Calculated properties

gas-phase dissociative electron attachment e⁻ + IrH(chd) → Ir(chd)⁻ + H, chd: 1,3-cyclohexadiene | CCSD(T)//ωB97X-D3(BJ) (remark: not checked against measurements; some of this molecule's thresholds have a large triples correction) | 0 K thermochemical threshold energy 3.02 eV
AlN(10-10) with one OH on each top Al and one H on each top N, recoil ejection of H from the surface, H recoil perpendicular to and away from the surface, outermost site, 1 H–O surface bond, cell area 0.93 nm², 0 K | HSE06 on r²SCAN geometries (remark: not checked against measurements) | ΔE for removal of neutral H to infinity (all atoms frozen) 5.52 eV
bare Pd(111), O atom (bonded to H and C) of intact adsorbed acetic acid, coverage 0.95 per nm² | RPBE ΔSCF on r²SCAN+rVV10 geometries (remark: not checked against measurements) | O 1s CLS with the bare substrate's work function added, vs. gaseous AcOH (O site bonded to H and C) -2.02 eV
[Ge(C6H5O3)(OH)4]⁻ in aqueous solution, octahedral, singlet, ligand bound by 1 carbonyl O and 1 phenolic O; ligand, in any protonation state: maltolate | B3LYP-D4/C-PCM with no outer waters | highest harmonic vibrational frequency 3817 1/cm
monoclinic ZrO2, H_i–Ta_Zr, lowest-energy configuration for each charge state | HSE (remark: the supercell may bias an open shell's anisotropy; not checked against measurements) | Fermi level above EV at which the stable charge state changes between 0 and -1, for a hydrostatic volume change of -1.5% 5.005 eV | Fermi level above EV at which the stable charge state changes between 0 and -1, for a hydrostatic volume change of +1.5% 4.911 eV | CTL (0/-1) referenced to the valence band edge, -2% in-plane biaxial strain on (001) 5.136 eV | CTL (0/-1) referenced to the valence band edge, +2% in-plane biaxial strain on (001) 4.807 eV | ε(0/-1) − E_VBM under [100] uniaxial stress at -1% strain 5.003 eV | ε(0/-1) − E_VBM under [100] uniaxial stress at +1% strain 4.890 eV
cubic Y2O3 (Ia-3), Ti on Y's site, charge 0, spin 1/2, on the Y site with 6 O at a mean 2.28 Å, about S6 symmetry, nucleus: O with 1 Ti at 2.15 Å and 3 Y at 2.28 to 2.32 Å, 2.15 Å from the atom with the most spin, mean of 6 alike | DD-PBE0 on HSE06 geometries | ¹⁷O A_iso 1.69 MHz | anisotropic part b of the ¹⁷O hyperfine interaction (A∥ = a_iso + 2b) -1.94 MHz | ¹⁷O quadrupole coupling constant -1.50 MHz | site spin magnetisation (Voronoi-cell integration) 0.011 electrons
hexagonal Hf (No. 194), C_i center, lowest-energy site, C coordinated by 6 Hf | r²SCAN | net Bader charge of carbon -2.22 e | Bader atomic volume of carbon 13.0 Å^3
low quartz (SiO2), Re_Si center, charge +1, spin 1, about C2 symmetry, nucleus: O with 2 Si at 1.60 to 1.62 Å, 4.14 Å from the atom with the most spin, mean of 2 alike | HSE | ¹⁷O A_iso -0.74 MHz | anisotropic part b of the ¹⁷O hyperfine interaction (A∥ = a_iso + 2b) -0.27 MHz | ¹⁷O quadrupole coupling constant -5.21 MHz | quadrupole asymmetry parameter 0.23 | site spin magnetisation (Voronoi-cell integration) 0.002 electrons | p-orbital spin population in the atom's PAW sphere 0.001 electrons
Hf atom at the Cu/Ta2N coincidence interface with Cu(111) parallel to Ta-terminated trigonal Ta2N(0001), area per solute 0.72 nm², supercell with 13:9 surface cells, rotation angle 13.9°, in-plane strains in Ta2N of -1.2% and -1.2% | GGA-PBEsol (remark: the same calculation in r2SCAN missed its lab check; an idealized interface, with no sites tried inside the Ta2N; the conductor would break within itself first) | Δ(2γ_int) per solute atom in the Rice-Wang model, solute on the Cu fracture surface (negative = embrittling) 0.07 eV
N substituting for O at the (101) twin boundary in monoclinic HfO2, substituting for O 1.8 Å from the boundary plane, charge -1, one solute atom per 0.82 nm² | r²SCAN (remark: not checked against measurements; no finite-size charge correction) | energy change on moving the solute from a substitutional site in bulk HfO2 to the segregation site -0.20 eV
orthorhombic BePd3 (No. 63), (011) surface orientation, [100] transport direction, no grain boundaries, purely diffuse surface scattering | r²SCAN + a Boltzmann size-effect model (remark: not checked against measurements; its bulk resistivity comes from a calculation that missed its lab check) | thin-film resistivity at 295 K and 5 nm thickness 7.03 μΩ cm | thin-film resistivity at 295 K and 10 nm thickness 5.58 μΩ cm | thin-film resistivity at 295 K and 20 nm thickness 4.74 μΩ cm
amorphous InGaO_x (In/Ga = 1/5), H atom (neighbours Ga at 1.80 Å (which has 4 O), Ga at 1.81 Å (4 O); nearest O at 2.51 and 2.54 Å; H at 2.26 Å) at an O vacancy holding two H (charge +2; as one H on metal and a hydroxyl; the missing O was bonded to 1 In and 2 Ga; nearest metals Ga at 1.8 Å, Ga at 1.9 Å, In at 2.3 Å, Ga at 3.1 Å and Ga at 3.3 Å) | LAK on r²SCAN geometries (remark: such values missed their lab check, which had only other elements; a learned potential made the glass) | quadrupolar coupling C_Q(²H) 0.065 MHz | η (EFG) 0.06
clean (110)-oriented InP surface, C atom (bonded to O and 2 C) of intact adsorbed hexafluoroacetylacetone (enol), coverage = 0.68/nm2 | r²SCAN on r²SCAN+rVV10 geometries | net Bader charge of the carbon atom in the ground state 0.63 e | Bader charge on C in the core-hole state, including the charge of the hole -0.49 e | Bader electrons gained by the adsorbate upon core-hole creation (overestimates the charge transfer) 0.37
wurtzite-structure GaN with 33.3% of its cation sites occupied by Lu, ε = -3% (biaxial), (0001) film, Ga32Lu16N48 SQS supercell, collective wurtzite-to-wurtzite inversion via the layered-hexagonal geometry | LDA (remark: the same calculation in r2SCAN+rVV10 missed its lab check; real films switch at far lower fields) | theoretical intrinsic coercivity from the steepest slope of the polarization-reversal path, forward 45.3 MV/cm | backward intrinsic coercive field (maximum-slope estimate from the switching path) 49.3 MV/cm
amorphous In-Ga-Zn-O (In:Ga:Zn = 2:1:3), O atom (neighbours Ga at 1.87 Å (which has 4 O), Zn at 2.03 Å (4 O), In at 2.06 Å (3 O), Zn at 2.17 Å (4 O); 3.27 Å from the defect) at an O vacancy (charge +2; the missing O was bonded to 2 In and 2 Zn; nearest metals In at 2.4 Å, In at 2.4 Å, Zn at 2.6 Å, Zn at 3.4 Å and Zn at 3.5 Å) | r²SCAN ΔSCF (remark: not checked against measurements; a learned potential made the glass; without the cell's charged background, about 0.2 eV higher per unit of positive charge) | oxygen 1s core-level binding energy minus its mean value in the film without defects 1.16 eV
SiHI2 on tetragonal MoSi2(112), Si-terminated, precovered with (CH3)3CN (2.4 nm⁻²), supercell area of 1.65 nm² | rev-vdW-DF2 (remark: this method missed its lab check on clean surfaces) | formation energy E_f with respect to gaseous HI, SiH4 and H2 -2.16 eV
unmodified iridium (111), ordered monolayer of the alkyne C10H18 (R-C≡CH → RCC* + ½ H2, R = octyl), 1-molecule cell, 3.93 molecules/nm² | r²SCAN+rVV10 on rev-vdW-DF2 geometries (remark: this kind of calculation missed its lab check; such changes were mostly too negative) | work-function modification Δϕ due to the coating -1.88 eV
clean β-Ga2O3(010) surface, surface Ga atom (bonded to 3 O, and to C of the adsorbate; 0.1 Å above the adsorbate-free surface's top heavy atom) beside reacted GaEt3 (split into C4H10Ga (on O) and C2H5 (on Ga)), coverage = 0.73/nm2 | r²SCAN on r²SCAN+rVV10 geometries (remark: the surface is metastable, as it has a lower form; other products may be lower) | net Bader charge of the gallium atom in the ground state 1.67 e | Bader charge on Ga in the core-hole state, including the charge of the hole 2.02 e
loss of one Cl atom from adsorbed RhCl(CO)2 to the Rh(211) surface, leaving Rh(CO)2* and Cl*, at an oxygen precoverage of 7.5 atoms per nm², supercell area of 1.07 nm² | r²SCAN+rVV10//rev-vdW-DF2 (remark: the same calculation in rev-vdW-DF2 missed its lab check on clean surfaces' barriers; the barrier may be too high, as the path starts above the reactants' lowest state; the layer rearranges into a higher form than its reference, and a lower one may exist; the slab's lower magnetic state isn't used) | transition-state energy relative to the gas-phase reactant -3.02 eV
hydroxylated α-Al2O3(0001) with 15.3 bridging OH/nm², reaction W(CO)6 → W(CO)5* + CO (neutral ligand's displacement), 1.37 nm² supercell | r²SCAN+rVV10 | R(W-O) in the transition-state geometry, new bond 3.38 Å | d(W–C) at the TS (bond cleaved) 3.22 Å | lower bound on the imaginary vibrational wavenumber of the transition state 80 1/cm
2×2 Si(111) (adatoms plus rest atoms), clean, etch step SOCl2(g) → Cl (on 1 Si) + SOCl (on 1 Si) (SOCl2 breaking its S-Cl bond), 1.54 nm² supercell | RPBE//r²SCAN+rVV10 (remark: not checked against measurements) | adsorption energy of the reactant in the initial state, negative when bound 0.02 eV | energy change from the separated reactants to the product -1.99 eV | reaction energy of the same dissociation from separated reactants to the lowest-energy product found (bonding may differ from the equation) -2.38 eV
fragmentation of adsorbed AlH(CH2CHCH2) into AlH and CH2CHCH2 adspecies on Al-terminated Ni2Al3(10-11) | rev-vdW-DF2 (remark: the saddle has no imaginary mode on a rigid slab; the barrier may be too low, as DFT didn't follow the whole path; the barrier may be far too high, as the path may not begin at the reactant's lowest pose) | length of the breaking Al-C bond in the transition state 2.85 Å | net Bader charge on the adsorbate in the activated complex -1.04 e | ΔZPE‡ (forward) 0.01 eV
rutile SnO2 (No. 136), Al_Sn–Al_Sn, charge 0, spin 1, about C1 symmetry, nucleus: Al with 6 O at 1.84 to 2.12 Å, part of the defect, 2.12 Å from the atom with the most spin | DD-PBE0 on HSE06 geometries | site spin magnetisation (Voronoi-cell integration) -0.013 electrons
the aqueous cleavage of the Si-O bond of SiF3-OSiH3 (a cluster model of SiO2) by H3PO4, 1 further explicit water, etchant at 1 mol/L, an alternative to the lowest path found, associative path | DLPNO-CCSD(T)/CBS//B3LYP-D4 plus ωB97M-V/SMD solvation (remark: this method missed its lab check) | ΔG‡ at 25 °C (maximum rise in G from the reactants or any prior minimum) 68.0 kJ/mol